Crystal  System  Method  Remark  Core-level Zr 3d5/2 binding-energy shift (relative to the substrate's own line) [eV]
hydroxylated monoclinic ZrO₂(1̄11) surface (4.5 bridging OH/nm²)  surface Zr atom (bonded to 6 O, and to S of the adsorbate; 1.2 Å below the adsorbate-free surface's top heavy atom) beside reacted HexSH (split into C6H13S (on Zr) and H (on O)), surface concentration Γ = 0.75 nm⁻²  PBEsol ΔSCF on r2SCAN+rVV10 geometries  its lab check passed, but had no case like this; other products may be lower; less sure for a transition metal in a compound  -0.07